Calculated properties

BaSr₂Nb₃O₉ [P4/mmm, No. 123], biaxial ε∥ = -2.25%, (001) plane by rev-vdW-DF2 (remark: doubtful) → near-Fermi-level density of states (DOS, window half-width ≈ 0.4 eV) 0.235 states/eV per atom, energy relative to the unstrained structure 17.11 meV atom⁻¹